DFT results

optB88-vdW//rev-vdW-DF2 predicts that the elementary step cyclo[C(CH$_{2}$CH$_{3}$)(SiI$_{3}$)CHCHCHCH]* → C5H4Et* + SiI$_{3}$* on the silicon-terminated NiSi$_{2}$(111) surface (remark: not checked against measurements) has a reaction energy (each species adsorbed separately) of -1.19 eV.
HSE06 on r2SCAN geometries gives a Zn atom (bonded to 4 O at 1.90 to 2.07 Å) in low-density amorphous InGaZnO$_{4}$ (5.53 g/cm³) (sample 6, generated by quenching, no defect introduced) (remark: such values missed their lab check; a learned potential made the glass) a quadrupole coupling C_Q of ⁶⁷Zn of -27.8 MHz.
DD-PBE0 on HSE06 geometries predicts that a substitutional Sc impurity at the In site ($\mathrm{Sc_{In}}$) in c-In$_{2}$O$_{3}$ (charge +1, spin 1/2, on the In site with 6 O at a mean 2.19 Å, about C1 symmetry, nucleus: In with 6 O at 2.12 to 2.21 Å, 2.21 Å from the atom with the most spin) has a quadrupole coupling eQVzz/h of ¹¹⁵In of -102 MHz and a net spin on the atom (in its Voronoi cell) of -0.009 electrons.
LAK on r2SCAN geometries gives Al-doped SiGe (F-43m, 8.7×10²⁰ cm⁻³, 3.7% of Si sites substituted) (ordered alloy, neutral dopants in a periodic supercell, undoped r2SCAN lattice parameters, without SOC) (remark: the same calculation in HSE06 missed its lab check) a calculated change in the band gap on doping (between the host-like band edges) of -0.077 eV.
hybrid DFT (HSE06) gives Ru on Hf's site in monoclinic HfO2 in P21/c (net spin 2 μB at charge 0 and 1 μB at charge -1) (remark: the host also self-traps holes; such values missed their lab check) an emission width at 0 K (hole capture at charge -1) of 0.51 eV.
LAK + a wind-force scattering model predicts that the exchange of a solute Cu atom with a neighboring W vacancy in W in Im-3m (hop length 2.74 Å, hop vector (0.5, 0.5, 0.5) in units of the lattice vectors a, b, c) (remark: the same calculation in r2SCAN missed its lab check; its sign is often wrong in transition metals) has an electron-wind coefficient K, the wind's effective charge times the resistivity (negative if pushed along the electron flow) (current along the jump) of -115 μΩ cm.
HSE06 ΔSCF on r2SCAN+rVV10 geometries predicts that a surface Al atom (bonded to 5 O, and to O of the adsorbate; 2.0 Å below the adsorbate-free surface's top heavy atom) beside intact adsorbed SiMe3(OH) on amorphous Al$_{2}$O$_{3}$ with 7.2 OH groups/nm² (surface coverage 0.90 nm⁻²) (remark: its lab check passed, but had no case like this; one small patch, and a learned potential made the glass; the surface is metastable, as it has a lower form; its calibration, in a metal, may not carry over) has a core-level Al 2p3/2 binding energy (from the vacuum level of the adsorbate-free surface, calibrated to one measured line) of 79.96 eV.
LAK on r2SCAN geometries gives an O atom (bonded to 1 In and 3 Zn; 3.22 Å from the defect) at interstitial H (charge -1; as H on metal; nearest metals Zn at 1.7 Å, Zn at 1.8 Å, In at 2.8 Å, Zn at 2.9 Å and Zn at 3.1 Å) in amorphous In-Zn oxide (In:Zn = 1:1) (remark: such values missed their lab check; a learned potential made the glass; usually not the lowest form at this charge) a quadrupole coupling C_Q of ¹⁷O of -2.66 MHz.
r2SCAN+rVV10 on rescaled rev-vdW-DF2 geometries predicts that substitutional Al at the Mo site 1.1 Å below the Si-terminated (112) surface of tetragonal MoSi$_{2}$ (remark: the same calculation in rev-vdW-DF2 missed its lab check on pure metals) has a substitution energy (Al taken from solid Al, Mo returned to solid Mo) of 2.83 eV and a segregation energy (from the like site 5.0 Å deep, negative if this site is favored) of -0.31 eV.
HSE06 on r2SCAN+rVV10 geometries gives wurtzite AlN with Sc on 41.7% of the cation sites ((0001) film at +1% biaxial strain, one quasi-random Al28Sc20N48 cell) (remark: this method missed its lab check) a calculated band gap (counting any defect levels) of 4.07 eV.
a collision-limit estimate on r2SCAN-D4//PBE0-D3(BJ) predicts that the gas-phase reaction TeMeBr → TeMe + Br (remark: not checked against measurements; spin-orbit coupling is treated only roughly) has a log10 of an upper bound on the high-pressure rate constant in s⁻¹ (200 °C) of -8.0, a log10 of an upper bound on the high-pressure rate constant in s⁻¹ (300 °C) of -3.9 and a log10 of an upper bound on the high-pressure rate constant in s⁻¹ (400 °C) of -1.0.
transition-state theory on rev-vdW-DF2//r2SCAN+rVV10 predicts that acetic acid adsorbed on AlN(0001) slab in which three of every four top aluminum atoms carry NH$_{2}$ and the fourth carries NH$_{3}$ (lateral cell area: 1.00 nm²) (remark: not checked against measurements; the polar slab has an unscreened field) has a Arrhenius activation energy of molecular desorption (250 °C) of 0.47 eV, a log10 of the rate constant of molecular desorption in s⁻¹ (150 °C) of 11.0, a log10 of the rate constant of molecular desorption in s⁻¹ (250 °C) of 12.1 and a log10 of the rate constant of molecular desorption in s⁻¹ (350 °C) of 12.8.
RPBE//rev-vdW-DF2 predicts that the reaction Ir(acac)(CO)2(g) + [Al(N(CH3)2)3]2(g) → IrAl(s) + Al(N(CH3)2)2(acac)(g) + 2 HN(CH3)2(g) + 2 CH3NCH2(g) + 2 CO(g) (acac: acetylacetonate) (remark: this method missed its lab check, putting depositions too far uphill) has an electronic reaction energy of 1.05 eV, a reaction free energy with each gas at 1 bar (200 °C) of -3.24 eV, a reaction free energy with each gas at 1 bar (300 °C) of -4.05 eV and a reaction free energy with each gas at 1 bar (400 °C) of -4.86 eV.
transition-state theory on r2SCAN+rVV10 predicts that Mo(CO)6 adsorbed on amorphous SiO$_{2}$ with 4.1 OH/nm² (lateral cell area: 1.45 nm²) (remark: not checked against measurements; one patch of a glass that a learned potential made; the slab has a lower form) has a Arrhenius activation energy of molecular desorption (250 °C) of 0.64 eV, a log10 of the prefactor of molecular desorption in s⁻¹ (250 °C) of 17.6, a log10 of the rate constant of molecular desorption in s⁻¹ (150 °C) of 9.9, a log10 of the rate constant of molecular desorption in s⁻¹ (250 °C) of 11.4, a log10 of the rate constant of molecular desorption in s⁻¹ (350 °C) of 12.3 and a log10 of the rate constant of molecular desorption in s⁻¹ (450 °C) of 13.0.
DFT (PBEsol) predicts that a lone Ir ad-atom on Ti(0001) (remark: the program warned about an electronic state) has a distance to the nearest Ti atom (at the easiest hop's saddle) of 2.31 Å, a height above the clean surface's outermost atom (at the easiest hop's saddle) of 1.64 Å and a magnitude of its Hirshfeld spin moment (at the easiest hop's saddle) of 0.00 μB.
RPBE//r2SCAN+rVV10 gives the reaction N(surface) + 3 HF(g) → 3 F(surface) + NH3(g) on β-Si3N4(0001) with 6.0 F and 6.0 NH per nm², after replacing 1.3 N per nm² by 3 F each (1.50 nm² cell) (remark: not checked against measurements; a rebuilt layer, which a real surface needn't reach) a mean reaction energy (from zero up to this coverage) of -1.62 eV and a mean reaction energy (from 0.7 per nm² up to this coverage) of -1.12 eV.